AlN(10-10), with one F on each top Al and one H on each top N, etch step *AlF + *NH + HF(g) + H2O(g) → *AlF-F + *NH-H + H2O(g) (HF splitting its H-F bond over AlF and NH, with H2O as the proton's relay), 0.93 nm² cell | r2SCAN+rVV10 | calculated electronic band gap of the thin slab prior to the step, with surface states included: 5.27 eV | calculated HOMO–LUMO gap of the thin slab after the step (including surface states, any gaseous product removed): 5.27 eV
amorphous HfO2 film surface with an areal OH density of 6.7/nm², full inhibitor layer of benzaldehyde (bound by benzaldehyde → benzaldehyde*), 1.19 nm² surface unit cell, packing density 0.8 molecules/nm² | transition-state theory on r2SCAN+rVV10 (remark: this method missed its lab check on layers' densities and losses; one more molecule would fit; one patch of a glass that a learned potential made; this layer may not form) | lg(k_des/s⁻¹), molecular desorption, T = 150 °C: 3.0 | lg(k_des/s⁻¹), molecular desorption, T = 250 °C: 5.9 | lg(k_des/s⁻¹), molecular desorption, T = 350 °C: 7.8 | lg(k_des/s⁻¹), molecular desorption, T = 450 °C: 9.2
a-SiCN:H (21 at.% H, Si46N32C26H28), reaction Si-N + NH3 → Si-NH2 + H-N of one molecule with one Si-N bond, at one 1.79 Å bond picked for a low transition state and for a low product, with the attacked Si bonded to 1 H and 3 N, and the leaving N to 3 Si at angles of 89° and 120° to the bond | rev-vdW-DF2 on r2SCAN+rVV10 geometries (remark: the same calculation in r2SCAN+rVV10 missed its lab check on reaction energies; the glass is a bond-switching model; this glass's gap and easiest reactions may be those of defects; the molecule falls apart with next to no barrier) | reaction energy relative to the gas-phase molecule and the pristine glass (negative = exothermic): -1.02 eV
amorphous SiO2 with 4.1 OH per nm², C atom (in a molecule with no bond to the surface; bonded to H, 2 C and Ru; C-C 1.42 Å, C-Ru 2.22 Å; one of 6 alike) of intact adsorbed (benzene)(1,3-cyclohexadiene)ruthenium, coverage 0.69 per nm² | r2SCAN on r2SCAN+rVV10 geometries (remark: one small patch, and a learned potential made the glass; the surface is metastable, as it has a lower form) | Bader effective charge of carbon in the ground state: -0.12 e | C Bader charge (core-hole state, incl. hole charge): -1.26 e | change in adsorbate Bader electron population from the ground state to the core-hole state (overestimates electron transfer): 0.07 | range of initial-state C 1s core-level shifts among like atoms (max − min): 0.20 eV
Sn solute atom at the [001] symmetric tilt Σ5 (310) grain boundary in face-centred cubic Rh, Rh substitutional site, 2.3 Å off the boundary plane, 1 solute/0.91 nm² | r2SCAN (remark: this method missed its lab check) | energy of the segregated solute minus that of the solute on a substitutional site in bulk Rh: -0.18 eV
elementary step AlH3Br* + * → AlH3* + Br* on Al3Ta(110) with Al termination | harmonic transition-state theory on optB88-vdW//rev-vdW-DF2 (remark: the same calculation in rev-vdW-DF2 missed its lab check on barriers) | base-10 logarithm of the forward reaction rate constant in s⁻¹ at 200 °C: 11.8 | base-10 logarithm of the forward reaction rate constant in s⁻¹ at 300 °C: 12.0 | base-10 logarithm of the forward reaction rate constant in s⁻¹ at 400 °C: 12.2 | log10 of the reverse rate coefficient in s⁻¹ per surface site at 300 °C, for unit coverages of the reacting species: 10.8
TiCl4 adsorbed on hydroxylated monoclinic ZrO2(-111), with 2.3 terminal OH, 2.3 bridging OH and 2.3 H2O per nm², coverage 0.75 per nm², intact | rev-vdW-DF2//r2SCAN+rVV10 (remark: not checked against measurements; partly dissociated, with a bond stretched by over 18%; a bond of the surface opens) | adsorption energy E_ads (negative = exothermic): -1.93 eV
an isolated pair of neutral Co and Kr atoms, lowest electronic state found, head-on collision, by centre-of-mass energy | scalar-relativistic ωB97M-V (remark: not checked against measurements) | distance of closest approach at 1000 eV: 0.577 Å | distance of closest approach at 3000 eV: 0.4001 Å
Ti (#194), random distribution of interstitial nitrogen, concentration of 6.2 per 100 host sites | LDA on PBEsol geometries | Fermi-level DOS per atom: 0.83 states/(eV atom)
clean RuAl(110) slab, Si atom (in SiH; bonded to H, and to 2 Ru of the surface; one of 2 alike) of reacted Si2H6 (split into 2 × SiH (on Ru) and 4 × H (on Ru)), θ = 1.00 nm⁻² | r2SCAN on r2SCAN+rVV10 geometries (remark: other products may be lower) | Bader effective charge of silicon in the ground state: 1.08 e | Si Bader charge (core-hole state, incl. hole charge): -0.06 e | change in adsorbate Bader electron population from the ground state to the core-hole state (overestimates electron transfer): 1.79
gas-phase dissociation GaMe(Me-amd) → GaMe + Me-amd, Me-amd: N,N'-dimethylacetamidinato | r2SCAN-D4//ωB97X-D3(BJ) (remark: not checked against measurements) | bond dissociation energy at 0 K: 2.34 eV
HfN (Fm-3m), interstitial F, under 1 bar of F2, if no compound forms | RPBE on rescaled r2SCAN geometries (remark: not checked against measurements) | log10 of the equilibrium concentration of dissolved F in atoms per host atom at 100 °C: -15.0 | log10 of the equilibrium concentration of dissolved F in atoms per host atom at 400 °C: -10.5 | log10 of the equilibrium concentration of dissolved F in atoms per host atom at 800 °C: -8.4